{"compound": "Si vacancy with 2 N in place of 2 C beside it near the interface of SiO2 on the polar faces of 4H-SiC", "system": "3.2 Å into the 4H-SiC from its (0001) silicon-face interface with SiO2 (interface 1)", "method": "HISS", "remark": "one site in one model; shallow levels aren't counted; a broken-symmetry spin state", "stable charge with the Fermi level at the VBM of 4H-SiC [e]": 0.00, "stable charge with the Fermi level at the CBM of 4H-SiC [e]": -2}